Simulation summary

Calculations on an O interstitial defect in β-silicon nitride in P6_3/m, No. 176 (net spin 0 μB at charge 0 and 1 μB at charge -1) with HISS (remark: a lower electronic state was found; one charge is never the lowest (negative U); such values missed their lab check) yield a relaxation energy (charge 0, from the geometry of charge -1) of 3.21 eV, a Huang Rhys factor (charge 0, from the geometry of charge -1) of 32, an effective phonon energy (charge 0, along the 0/-1 configuration coordinate) of 100 meV and an effective phonon energy (charge -1, along the 0/-1 configuration coordinate) of 55 meV.
With HSE, we obtain for interstitial Hf in monoclinic HfO2 in P21/c (net spin 0 μB at charge +4 and 1 μB at charge +3) (remark: an unsure charge correction; such values missed their lab check) a relaxation energy (charge +4, from the geometry of charge +3) of 0.84 eV, a Huang Rhys factor (charge +4, from the geometry of charge +3) of 19, an effective phonon energy (charge +4, along the +4/+3 configuration coordinate) of 35 meV, a relaxation energy (charge +3, from the geometry of charge +4) of 0.84 eV, a Huang Rhys factor (charge +3, from the geometry of charge +4) of 19 and an effective phonon energy (charge +3, along the +4/+3 configuration coordinate) of 36 meV.